Calculated properties

Crystal & Space group & System & Functional & Remark & Result \\
\hline
LuFeGaO4 & R3m & neutral Fe-on-Lu antisite, 28-atom cell & DFT-PBE & doubtful & density of states within about 0.4 eV of the Fermi level 0.414 states/eV per atom; spin polarisation near the Fermi level -98.85 % \\
Al2Ru2LaB & P4/mmm & neutral ruthenium-on-aluminum antisite defect (Ru_Al), cell size N_atoms = 24 & optB88-vdW & - & density of states within about 0.4 eV of the Fermi level 0.533 states/eV per atom \\
Al2WHf3C2 & P3m1 & substitutional silicon impurity at the carbon site (Si_C) (next to 3 Hf and 3 W), 25% Si doping & DFT-r2SCAN & - & density of states within about 0.4 eV of the Fermi level 0.377 states/eV per atom \\
Ta2CuS4 & P3m1 & Se substituting for S (site 3 of 4), 1 in 16 & DFT-PBEsol & doubtful & density of states within about 0.4 eV of the Fermi level 0.339 states/eV per atom \\
Nb2CSn MAX phase & - & substitutional oxygen impurity at the carbon site (O_C), 12.5% O doping & DFT-PBE & - & density of states within about 0.4 eV of the Fermi level 0.506 states/eV per atom \\
NiH & Fm-3m & - & RPBE & - & density of states within about 0.4 eV of the Fermi level 0.554 states/eV per atom \\
AgTe2Se & I4/mmm & - & WC & - & density of states within about 0.4 eV of the Fermi level 0.430 states/eV per atom \\
ordered Ge0.5Si4.5C & P1 & - & DFT-r2SCAN & - & density of states within about 0.4 eV of the Fermi level 0.087 states/eV per atom \\
Zn2MgAs2P4 & P-42m & - & DFT (LDA) & - & density of states within about 0.4 eV of the Fermi level 0.264 states/eV per atom \\
Hf3ZrN4 & Cm & neutral C interstitial, 40-atom cell & DFT-PBE & - & density of states within about 0.4 eV of the Fermi level 0.247 states/eV per atom \\
ordered Ta0.5Nb0.5C & P4/mmm & - & optB88-vdW & - & density of states within about 0.4 eV of the Fermi level 0.338 states/eV per atom \\
AgAu2 & Immm & neutral silver monovacancy (V_Ag), cell size N_atoms = 27 & DFT-PBE & - & density of states within about 0.4 eV of the Fermi level 0.242 states/eV per atom \\
InBTeF4 & F-43m & - & DFT-PBE & - & density of states within about 0.4 eV of the Fermi level 0.169 states/eV per atom \\
V2Nb3TaN6 & P3m1 & - & DFT-r2SCAN & - & density of states within about 0.4 eV of the Fermi level 0.143 states/eV per atom \\
linzhiite (FeSi2) & - & neutral interstitial nitrogen (N_i), cell size N_atoms = 24 & DFT-PBE & - & density of states within about 0.4 eV of the Fermi level 0.381 states/eV per atom \\
TaMo3S6Se2 & Pm & As substituting for S (site 1 of 6), 16.7% As & SCAN & - & density of states within about 0.4 eV of the Fermi level 0.335 states/eV per atom \\
AlAg & P2/m & substitutional gold impurity at the silver site (Au_Ag) (next to 10 Ag and 2 Al), on 1 of 16 sublattice sites & DFT-PBEsol & doubtful & density of states within about 0.4 eV of the Fermi level 0.291 states/eV per atom \\
TiNbW2Al12 & Fmmm & - & r2SCAN+SOC & - & density of states within about 0.4 eV of the Fermi level 0.269 states/eV per atom \\
Ge3Si2C & P3m1 & - & DFT (LDA) & - & density of states within about 0.4 eV of the Fermi level 0.106 states/eV per atom \\
Co2RhTa & P4/mmm & neutral cobalt monovacancy (V_Co), cell size N_atoms = 32 & DFT-PBEsol & - & density of states within about 0.4 eV of the Fermi level 0.977 states/eV per atom \\
Si7C & P-43m & - & RPBE & - & density of states within about 0.4 eV of the Fermi level 0.066 states/eV per atom \\
TaP & P-6m2 & substitutional tellurium impurity at the phosphorus site (Te_P), biaxial ε∥ = -1.2% on (0001), 25% Te & DFT-PBE & - & density of states within about 0.4 eV of the Fermi level 0.340 states/eV per atom \\
Ni4CoSi10 & Immm & neutral nickel monovacancy (V_Ni) (site 1 of 2), cell size N_atoms = 30 & DFT-PBE & - & density of states within about 0.4 eV of the Fermi level 0.278 states/eV per atom \\
ordered Zr0.2Ti0.8N & Immm & substitutional oxygen impurity at the nitrogen site (O_N) (site 1 of 3), 20% O doping & DFT-PBE & - & density of states within about 0.4 eV of the Fermi level 0.495 states/eV per atom \\